## third intermediate in the aqueous cleavage of the Si-Ge bond of SiH2(GeH3)-GeH3 (a cluster model of SiGe) by F⁻, 3 further explicit waters, etchant at 1 mol/L, associative path; at this point: with the bond broken and a new group on the center
B3LYP-D4/C-PCM results
Si–Ge(leaving group) distance: 4.613 Å

## SiO2(101) (α-cristobalite, single SiOH: 4.9 nm⁻²), C atom (in C2H8NSi; bonded to 3 H and C) of the adsorbed product of the step O-SiH2(NEt2)* → O-SiH2(NHEt)* + CH2=CH2 (earlier: SiH2(NEt2)2 binds at O-H and loses NEt2 as HNEt2), 0.61 nm⁻² coverage
r²SCAN ΔSCF on r²SCAN+rVV10 geometries results
remark: not checked against measurements; the product may have lower forms
core-level C 1s binding-energy shift (relative to C bonded to 3 H and C in gaseous SiH2(NEt2)2): 0.28 eV
initial-state part of the C 1s shift (relative to C bonded to 3 H and C in gaseous SiH2(NEt2)2): 0.67 eV
final-state (screening) part of the C 1s shift (relative to C bonded to 3 H and C in gaseous SiH2(NEt2)2): -0.39 eV